Calculated properties

At the PBE0-D3(BJ)//ωB97X-D3(BJ) level, gaseous Co(O2CH)⁻ (quartet, rearranged, anion of: (formato)cobalt) (remark: the doublet is spin-contaminated, so the true gap may differ much) shows an Eel(doublet) − Eel(quartet) of 0.57 eV. According to LAK on r2SCAN geometries, an O atom (bonded to 1 Ga and 2 Zn; 3.30 Å from the defect) at interstitial H (charge +1; as a hydroxyl; nearest metals Ga at 2.4 Å, In at 2.7 Å, In at 2.7 Å, Ga at 3.0 Å and Zn at 3.3 Å) in amorphous mixed oxide of indium, gallium and zinc in the atomic proportions 1:3:2 (remark: such values missed their lab check; a learned potential made the glass) has a ¹⁷O quadrupole coupling C_Q (eQV_zz/h) of 4.97 MHz. According to RPBE on rescaled rev-vdW-DF2 geometries, Ni in place of one Si atom 3.2 Å below the Si-terminated Mo3Si(110) surface (remark: the same calculation in rev-vdW-DF2 missed its lab check on pure metals) has a substitutional defect formation energy E_f (μ_Ni from ferromagnetic bulk Ni, μ_Si from bulk Si) of 1.06 eV. At the PBE0-D3(BJ) level, the gas-phase reaction Ru(Me-amd)2(CO)2 → Ru(Me-amd)(CO)2 + Me-amd (Me-amd: N,N'-dimethylacetamidinato) shows a shortest Ru–N bond distance to the departing ligand in the reactant of 2.080 angstrom, a r_max(Ru–N), leaving ligand, reactant of 2.122 angstrom, a sum of Wiberg-Mayer bond orders to the leaving ligand of 0.82, a q_Bader(leaving ligand) in the reactant of -0.43 e and a ΔE_elec for dissociation into unrelaxed fragments of 440 kJ mol⁻¹. At the ωB97M(2)//PBE0-D3(BJ) level, the gas-phase reaction SI → S + I (remark: not checked against measurements; spin-orbit coupling is treated only roughly) shows a bond dissociation enthalpy at 298 K of 210.4 kJ mol⁻¹. At the rev-vdW-DF2//r2SCAN+rVV10 level, H2 adsorbate on a bare α-Al2O3(0001) slab (0.73 intact molecules per nm²) shows an adsorption energy (negative if bound) of -0.18 eV. At the r²SCAN level, B substituting for N at the unstable stacking fault for 1/2[1-10] slip on (110) in TiN (titanium(III) nitride) (Fm-3m, No. 225) (remark: not checked against measurements) shows an E_seg at the site nearest the fault plane, negative for binding of 0.641 eV and a segregation energy at the lowest-energy site near the fault (negative = bound) of -0.105 eV. According to transition-state theory on optB88-vdW//r2SCAN+rVV10, the reaction HfCl4 → HfCl3* + Cl* at a full inhibitor layer of hexanethiol (bound by HexSH → C6H13S* + ½ H2; 5.7 per nm²), less one molecule per cell, on clean (0001) surface of ruthenium (in-plane cell area 1.57 nm², pressure of the gas 10 Pa) (remark: not checked against measurements; from a constrained structure, not a true saddle; the inhibitors move aside, over an unknown barrier; the top may be a constrained point on the way into the layer; with estimated vibrations) has a log10 of the net rate per site in s⁻¹ at 150 °C, ignoring competing reactions of -7.6, a log10 of the net rate per site in s⁻¹ at 250 °C, ignoring competing reactions of -6.4 and a log10 of the net rate per site in s⁻¹ at 350 °C, ignoring competing reactions of -6.8. According to r2SCAN+rVV10, 2D NbOBr2 (monolayer, NbOI2 prototype) (at +2% biaxial strain, uniform polarization reversal at fixed lattice, at the transition state) (remark: not checked against measurements) has a shortest Nb–O bond length for 6-coordinate Nb of 1.80 angstrom, a max d(Nb-O) for CN(Nb) = 6 of 2.15 angstrom, a shortest Nb–Br bond length for 6-coordinate Nb of 2.59 angstrom and a max d(Nb-Br) for CN(Nb) = 6 of 2.69 angstrom. At the rev-vdW-DF2//PBE0-D3(BJ) level, the gas-phase reaction AlH2I → AlH + HI (remark: the same calculation in ωB97M-V missed its lab check) shows an enthalpy of reaction at 298 K of 248.4 kJ mol⁻¹. At the rev-vdW-DF2 on r2SCAN+rVV10 geometries level, one Re atom on defect-free freestanding single-layer 1T-SnS2 (remark: the same calculation in r2SCAN+rVV10 missed its lab check; may not be converged; a second code binds it more weakly) shows a −ΔE_ads at the most stable site, relative to the free atom of 7.97 eV and a transition-state energy relative to the isolated atom, for passage through the sheet of -3.97 eV. At the optB88-vdW//r2SCAN+rVV10 level, the reaction O-H* + SiH4 → O-SiH3* + H2 on amorphous SiO2 surface with an OH density of 4.1 nm⁻² (1.45 nm² periodic slab model) (remark: not checked against measurements; one patch of a glass that a learned potential made; the slab has a lower form) shows a reaction energy with the products still adsorbed, referenced to the separated reactants of -1.02 eV, a net reaction energy with reactants and products at infinite separation of -0.98 eV and a byproduct desorption energy, E_des of 0.04 eV.